Simulation summary

Compound, Space group, Method, Bandgap calculated with spin–orbit coupling (SOC) [eV], D_calc [g/cm3], Energy relative to competing phases [meV atom⁻¹]
La8MoNb7O48RhTi7, P1, r2SCANh, 1.93, 5.63, 19